{"formula": "Pd3Co2CuIn6", "sg": "No. 148", "xc": "HSE06", "mean atomic volume [A^3/atom]": 18.9}